Simulation summary

BN in F-43m, no. 216, interstitial H atom, charge 0, spin 1/2, about C3v symmetry, nucleus: B with 4 N at 1.54 to 1.57 Å, 2.23 Å from the atom with the most spin, mean of 3 alike
functional: r2SCAN on HSE06 geometries
quadrupole coupling eQVzz/h of ¹¹B: -0.22 MHz
net spin on the atom (in its Voronoi cell): 0.021 electrons